With DFT-LDA, we obtain for CaMg5As4 in P-3m1 (-3% biaxial strain in the (10-10) plane) a strain energy of 13.32 meV atom⁻¹ and a half-trace of the in-plane stress tensor (compression negative) of -3.466 GPa. Calculations on InGa3Sb3As in Pmm2, no. 25 (+1.5% uniaxial strain parallel to [100]) with MACE-MPA-0 (machine-learned potential) (remark: without LO-TO splitting) yield a highest-frequency Γ mode without LO–TO splitting of 216 cm-1. With TM, we obtain for Ti2GaC in R3m, no. 160 a density of states within about 0.2 eV of the Fermi energy of 0.321 states/eV per atom and a ⟨vF⟩ of 4.471 10⁵ m/s. Calculations on Zr2AgIn in Pmm2, no. 25 with HSE yield a density of states within about 0.2 eV of the Fermi energy of 0.580 states/eV per atom and a ⟨vF⟩ of 4.089 10⁵ m/s. Calculations on Pb2SnSiAs4 in I-4 with r²SCAN yield a heat of formation of 0.0 eV/atom. With GGA-PBEsol, we obtain for ZrNbN2 in P4/mmm, no. 123 a density of states within about 0.4 eV of the Fermi energy of 0.434 states/eV per atom. Calculations on elpasolite-type Cs2NaAlF6 ((001) in-plane biaxial strain of -1%) with r²SCAN yield a strain energy of 0.435 meV atom⁻¹ and a half-trace of the in-plane stress tensor (compression negative) of -0.442 GPa. Calculations on Cd2Zn3S2Te3 in R3m, no. 160 ((0001) in-plane biaxial strain of +0.8%) with HSE yield a calculated lowest direct bandgap of 1.006 eV, a strain energy of 1.033 meV atom⁻¹ and a half-trace of the in-plane stress tensor (compression negative) of 0.742 GPa.